Simulation summary

ZrO2 [P42/nmc], at 20 GPa; PBEsol; calculated band gap 3.8 eV [measured: ZrO2 (tetragonal, P42/nmc) at ambient pressure: band gap 5.8 eV]
Mn2RuC6As6 [P-31m]; HSE06; calculated band gap 0.6 eV
Hf3Ti2In [Cmmm]; HSE06; calculated band gap 0.0 eV
Sc6TeO12 [R-3]; PBEsol; calculated band gap 3.5 eV
Ag8SF6 [R-3], +1.5% biaxial strain in the (10-10) plane, other dimensions held; HSE06; calculated band gap 1.1 eV
SrAlGaB2O7 [R3], (0001) plane strained biaxially by +3%, remaining dimensions unchanged; r²SCAN0; calculated band gap 7.0 eV
Al3As2Sb [I-4m2], -1.5% biaxial strain parallel to (001); HSE06; calculated band gap 1.7 eV
Sn3Se3S2Te [P1]; r²SCAN+rVV10; calculated band gap 0.7 eV